{"compound": "Co2PtSi6", "space_group": "#164", "method": "WC", "remark": "doubtful: it includes the strain energy of another functional's geometry", "formation energy [eV per atom]": -0.5}
{"compound": "AlCo2Cu", "space_group": "#187", "method": "DFT (LDA)", "theoretical band-gap energy [eV]": 0.0}